Relaxed structures from a DFT study of the reaction SiH2Cl2* → SiH2Cl* + Cl* on Si-terminated Mo3Si(110) precovered with 3.7 PF3 per nm²

They can include metastable forms and reference structures, such as a clean host or a free molecule. Learned potentials proposed many of the starting structures, and made any amorphous part.

A slab (F15Mo48P5Si24), relaxed in rev-vdW-DF2 with the first 32 atoms held:
92
Lattice="11.9807 0 0 -3.9936 11.2955 0 0 0 25" pbc="T T F"
Si 5.99 0 6
Si 9.984 1.412 6
Si 1.997 2.824 6
Si 5.99 4.236 6
Si -1.997 5.648 6
Si 1.997 7.06 6
Si 5.99 8.472 6
Si -1.997 9.884 6
Mo 0.499 0.706 6.865
Mo 3.494 0.706 6.865
Mo -0.499 3.53 6.865
Mo 8.486 3.53 6.865
Mo 4.493 6.354 6.865
Mo 7.488 6.354 6.865
Mo 0.499 9.178 6.865
Mo 3.494 9.178 6.865
Mo 7.987 0.706 7.729
Mo 5.99 2.118 7.729
Mo 3.994 3.53 7.729
Mo 1.997 4.942 7.729
Mo 0 6.354 7.729
Mo -1.997 7.766 7.729
Mo 7.987 9.178 7.729
Mo 5.99 10.589 7.729
Mo 1.498 2.118 8.594
Mo 10.483 2.118 8.594
Mo 6.489 4.942 8.594
Mo 9.485 4.942 8.594
Mo 2.496 7.766 8.594
Mo 5.491 7.766 8.594
Mo -1.498 10.589 8.594
Mo 1.498 10.589 8.594
Si 3.99 1.404 9.422
Si 8 2.825 9.424
Si -0.008 4.242 9.443
Si 3.99 5.664 9.422
Si -0.004 8.484 9.448
Si 4.001 9.876 9.445
Si -3.983 11.293 9.449
Si 7.986 7.057 9.46
Mo 9.472 0.595 10.31
Mo 6.583 0.769 10.309
Mo 5.424 3.433 10.297
Mo 2.528 3.642 10.3
Mo 1.401 6.306 10.309
Mo -1.458 6.433 10.315
Mo -2.547 9.107 10.323
Mo 6.552 9.238 10.325
Mo 2.022 0.737 11.143
Mo 0.007 2.127 11.139
Mo 5.97 6.331 11.141
Mo 0.02 10.621 11.148
Mo 9.978 3.516 11.152
Mo 7.968 4.921 11.153
Mo 3.981 7.757 11.16
Mo 2.001 9.185 11.152
Mo 4.456 2.068 12.118
Mo 7.551 2.211 12.063
Mo 3.559 5.029 12.062
Mo -0.396 7.932 12.248
Mo 0.41 4.812 12.259
Mo 8.346 7.579 12.262
Mo 4.405 10.47 12.263
Mo 7.62 10.758 12.252
Si 2.071 2.896 12.649
Si -1.924 5.727 12.637
Si -2.053 9.803 12.634
Si 6.029 0.09 12.668
Si 9.905 1.337 12.656
Si 5.932 4.153 12.666
Si 1.945 6.955 12.662
Si 6.039 8.57 12.655
P 0.303 4.501 14.62
P 7.891 6.965 14.559
P -0.174 8.427 14.591
P 4.189 10.37 14.635
P -3.914 11.284 14.562
F 1.165 1.121 14.808
F 6.6 6.068 14.801
F 0.146 9.932 14.975
F -0.554 3.262 15.095
F 3.041 9.442 15.197
F 8.876 6.031 15.381
F 7.879 0.357 15.503
F 10.96 0.582 15.533
F 1.59 4.248 15.503
F 0.959 7.786 15.49
F -0.373 5.543 15.595
F -1.364 8.214 15.606
F 5.333 9.775 15.553
F -3.294 10.265 15.593
F 7.592 7.988 15.714
